Formula & Symmetry & Case & Theory & Remark & Formation energy E$_{f}$ [eV] \\
\hline
Mg$_{6}$La$_{2}$Si$_{3}$ & P31m & neutral La vacancy defect, 66-atom cell, chemical potentials of the pure elements & HSE & doubtful: it includes the strain energy of another functional's geometry & 4.0 \\
Ta$_{2}$NbV$_{3}$N$_{6}$ & P$\bar{6}$ & neutral vanadium vacancy defect (3-fold site), 36-atom cell, chemical potentials of the pure elements & r²SCAN & - & 4.3 \\
Ba2Mg3Al & R-3m & neutral Ba-on-Mg antisite, 24-atom cell, from the pure elements & GGA-PBEsol & - & 0.7 \\
TaCo & P6$_{3}$/mmc & neutral antisite Co on the Ta sublattice (16-fold site), Co-rich environment, 36 atoms per supercell & r²SCAN & - & 0.9 \\
ordered Hf$_{0.5}$Zr$_{0.5}$Ga & C2 & neutral O interstitial, 32-atom cell, chemical potentials of the pure elements & MS0 & doubtful: it includes the strain energy of another functional's geometry & -4.0 \\
Ga2Al4AsSb5 & Pmm2 & neutral Al vacancy (site 2 of 3), 24-atom cell, from the pure elements & GGA-PBEsol & doubtful & 2.1 \\
SrRh$_{4}$Ga$_{6}$ & P$\bar{6}$m2 & neutral Ga interstitial, 33-atom cell, chemical potentials of the pure elements & MACE-MPA-0 (machine-learned potential) & - & 1.1 \\
Fe$_{6}$B$_{2}$Si & Immm & neutral Fe vacancy defect (3-fold site), 36-atom cell, chemical potentials of the pure elements & GGA-PBEsol & - & 1.9 \\
SrCaTi$_{2}$O$_{6}$ & I$\bar{4}$2m & neutral Ca vacancy defect, 40-atom cell, chemical potentials of the pure elements & SevenNet-0 (machine-learned potential) & - & 7.6 \\
ordered NbAs$_{0.375}$P$_{0.625}$ & Cmm2 & neutral P vacancy defect (site 1 of 3), 32-atom cell, chemical potentials of the pure elements & r²SCAN & - & 4.4 \\
Cd5STe4 & Cm & neutral Te vacancy (site 4 of 4), 30-atom cell, from the pure elements & r²SCAN & - & 2.9 \\
Zr$_{5}$Ni$_{2}$ & P$\bar{1}$ & neutral antisite Ni on the Zr sublattice (site 3 of 3), Zr-rich environment, 28 atoms per supercell & HSE & doubtful: it includes the strain energy of another functional's geometry & 1.3 \\
Ca2Pt4ZnSi3 & P-4m2 & neutral Pt vacancy (site 2 of 3), 40-atom cell, from the pure elements & r2SCAN+SOC & doubtful: it includes the strain energy of another functional's geometry & 1.6 \\
AgInS$_{2}$ & R3m & neutral In vacancy defect, 28-atom cell, chemical potentials of the pure elements & DFT-LDA & doubtful: it includes the strain energy of another functional's geometry & 3.7 \\
ordered In$_{0.5}$Al$_{0.5}$S & I4/mcm & neutral S vacancy defect, 32-atom cell, chemical potentials of the pure elements & HSE & doubtful: it includes the strain energy of another functional's geometry & 3.4 \\
Ni$_{2}$Se$_{3}$ & R$\bar{3}$c & neutral Se vacancy defect, Ni-rich environment, 30 atoms per supercell & r²SCAN & - & 0.7 \\
MoCr$_{2}$ & Fd$\bar{3}$m & neutral Mo vacancy defect, Mo-rich environment, 24 atoms per supercell & optB86b-vdW & - & 3.4 \\
Mg$_{2}$Hg$_{4}$Se$_{3}$Te$_{3}$ & P1 & neutral Hg vacancy defect (site 3 of 4), 36-atom cell, chemical potentials of the pure elements & r2SCAN+rVV10 & doubtful & 1.8 \\
TiTaCo$_{3}$Cu & R3m & neutral Ti vacancy defect, 24-atom cell, chemical potentials of the pure elements & HSE & doubtful: it includes the strain energy of another functional's geometry & -4.7 \\
Ga6AlP5As2 & Cm & neutral As vacancy (site 1 of 2), 42-atom cell, from the pure elements & optPBE-vdW & doubtful: it includes the strain energy of another functional's geometry & 2.9 \\
SrGa$_{6}$ & P4/mmm & neutral Ga vacancy defect (3-fold site), Ga-rich environment, 28 atoms per supercell & HSE & doubtful: it includes the strain energy of another functional's geometry & 1.1 \\
Na2SrSnCl6 & R3 & neutral Na vacancy (site 1 of 2), 30-atom cell, from the pure elements & r²SCAN & - & 3.7 \\
In3AlAs2Sb2 & Fmm2 & neutral As-on-Al antisite, 32-atom cell, from the pure elements & MACE-MPA-0 (machine-learned potential) & - & 1.5 \\
Tl3FeCl5 & Fmmm & neutral Tl vacancy (9-fold site), 36-atom cell, from the pure elements & PET-OMat-S (machine-learned potential) & - & 0.7 \\
Cu$_{3}$Ge & P6$_{3}$/mmc & neutral N interstitial, Cu-rich environment, 24 atoms per supercell & optPBE-vdW & - & 2.1 \\
Mg$_{3}$Ga & P$\bar{6}$m2 & neutral Ga vacancy defect, Mg-rich environment, 48 atoms per supercell & GGA-PBEsol & doubtful & 0.3 \\
TaV$_{3}$Te$_{8}$ & P$\bar{6}$m2 & neutral vanadium interstitial, 36-atom cell, chemical potentials of the pure elements & r2SCAN+D3(BJ) & doubtful: it includes the strain energy of another functional's geometry & -0.4 \\
Nb$_{4}$WSe$_{10}$ & Cm & neutral Nb vacancy defect (site 4 of 4), 45-atom cell, chemical potentials of the pure elements & PET-OMAD-S (machine-learned potential) & doubtful: it includes the strain energy of another functional's geometry & 4.6 \\
TiPt$_{9}$Pd$_{2}$ & P4/mmm & neutral antisite Ti on the Pt sublattice (site 1 of 4), 24-atom cell, chemical potentials of the pure elements & PET-MAD-S 1.6 (machine-learned potential) & - & -0.8 \\
MgCu$_{6}$Si$_{2}$ & P4/mmm & neutral Mg interstitial, 36-atom cell, chemical potentials of the pure elements & rMS-RPBEl & doubtful: it includes the strain energy of another functional's geometry & 0.5 \\
MgScPdNi & F$\bar{4}$3m & neutral antisite Sc on the Mg sublattice, 32-atom cell, chemical potentials of the pure elements & HSE & doubtful: it includes the strain energy of another functional's geometry & -0.3 \\
HfNiP & Pnma & neutral P vacancy defect, 24-atom cell, chemical potentials of the pure elements & r2SCAN+rVV10 & - & 3.6 \\